DFT results

| Formula | Case | Method | Remark | Result |
|---|---|---|---|---|
| amorphous InZnO_x (In/Zn = 1/3) | Zn atom (bonded to 4 O; 2.56 Å from the defect) at interstitial H (charge -1; as a hydroxyl; nearest metals Zn at 2.4 Å, In at 2.5 Å, Zn at 2.6 Å, In at 2.6 Å and Zn at 2.8 Å) | r2SCAN | not checked against measurements; a learned potential made the glass; metals trap two of the electrons, and in HSE06 such forms are almost never as stable as charge +1; includes a lasting rearrangement of the glass; without the cell's charged background, about 0.2 eV higher per unit of positive charge; with the core hole its sign may differ | initial-state Zn 1s binding energy relative to the average for zinc in the defect-free film -0.19 eV; initial-state zinc 1s core-electron binding energy minus that of the same atom without the defect 0.13 eV |
| V_O in a-In-Ga-Zn-O (In:Ga:Zn = 5:1:3) | - | DD-PBE0 | a learned potential made the glass; not checked against measurements; in r2SCAN it would probably ionise first at most sites; a larger cell would probably lower r2SCAN's barrier at most sites | site-to-site spread (SD) of the lowest single-jump vacancy barrier, q = 0 0.60 eV |
| vitreous SiO2 | one CH4 molecule | rev-vdW-DF2 on r²SCAN+rVV10 geometries | not checked against measurements; a learned potential made the glass | insertion energy at the most favorable site (from the gas phase, negative when bound, median across 5 cells) -0.29 eV |
| copper cluster (n = 6) on a bare TaC(100) substrate | lowest-energy 2D structure, lying flat | r²SCAN+rVV10 | - | r_min(Cu-Cu) within the cluster 2.38 Å; closest contact with a surface C atom 1.94 Å; total Bader charge of the cluster -0.04 e; μ_spin(cluster), Hirshfeld 0.0 μ_B; cluster–substrate binding energy excluding the relaxation of the detached cluster (positive = bound) 10.72 eV |
| hydrogenated amorphous carbon (a-C:H) with 36% H (modelled as C96H54) | one Ar atom, at one cell's bottleneck, in a ring of 27 C atoms, centred 1.47 Å from the nearest atom of the undisturbed glass, closest contact Ar to H 2.23 Å | transition-state theory on r²SCAN+rVV10 | not checked against measurements; the glass is a bond-switching model; uncertain by an order of magnitude or more; a real film may be far more permeable | log10(P in mol/m/s/Pa) for the given cell, dilute-gas regime, 25 °C -49.2; log10(P in mol/m/s/Pa) for the given cell, dilute-gas regime, 200 °C -36.2; log10(P in mol/m/s/Pa) for the given cell, dilute-gas regime, 400 °C -29.5 |
| AlMe2Cl adsorbed on bare β-Ga2O3(010) | molecular adsorbate, areal density 0.73 nm⁻² | RPBE-D3//r²SCAN+rVV10 | not checked against measurements; counts from the monomer, though the vapour can be largely dimers; the surface is metastable, as it has a lower form; at best metastable, as a reacted form is lower in r2SCAN+rVV10 | E_slab+ads − E_slab − E_ads,free -2.28 eV |
| clean Si(001)-2×1 terminated by a monolayer of Ge | reaction Bi (adatom) + Ge (top layer) → Bi (top layer) + Ge (adatom) (an adatom's exchange into the top layer), 2.36 nm² surface cell | transition-state theory on RPBE//r²SCAN+rVV10 | not checked against measurements | lg(k/s⁻¹) at 400 °C 6.9; lg(k/s⁻¹) at 600 °C 8.2; lg(k/s⁻¹) at 800 °C 9.1; lg(k/s⁻¹) at 1000 °C 9.7 |
| 4H-CSi | B–H complex (B(C)–H(i)), 4H polytype, charge -1, spin 1/2, on the quasi-cubic site of C, about Cs symmetry, nucleus: Si with 1 H at 1.68 Å, 3 C at 1.87 to 1.90 Å and 1 B at 1.98 Å, 1.68 Å from the atom with the most spin | HSE06 | this charge is never the stable one; the isotropic part lacks core polarization | ²⁹Si a_iso -45.8 MHz; anisotropic ²⁹Si hyperfine constant b (A∥ = a + 2b) -4.90 MHz |
| oxygen atom transfer from the adsorbed CH(O)CHCHCHCH ring to the Rh(211) surface to leave adsorbed Cp | - | RPBE//rev-vdW-DF2 | not checked against measurements | ΔE_rxn (species adsorbed separately) -0.92 eV |
| cyclo[C(C(C)(CH2))CCHC(CH2)CHCH]* → cyclo[C(C(C)(CH2))CCC(CH2)CHCH]* + H* on Ru(10-15) | - | rev-vdW-DF2 | this method missed its lab check | activation energy from the adsorbed reactant 0.45 eV |
| erbium-doped wurtzite AlN (4.17% of cation sites) | zero pressure, one Al46Er2N48 SQS, single-domain state | PBEsol | not checked against measurements | stress-form piezoelectric constant (e33) 1.65 C m⁻²; stress-form piezoelectric constant (e31) -0.65 C m⁻²; stress-form piezoelectric constant (e15) -0.36 C m⁻²; effective thin-film piezoelectric coefficient e31,f -1.22 C m⁻² |
| otherwise clean Si(001)-(2×1) surface | reaction Br* + H* → HBr(g) (recombinative desorption) at neighbouring atoms of two dimers in one row (Si-Br and Si-H), 2.36 nm² surface cell | r²SCAN+rVV10 | this method missed its lab check on barriers; no saddle was found; the reference surface relaxed to a lower form | activation energy barrier (Ea) 2.86 eV |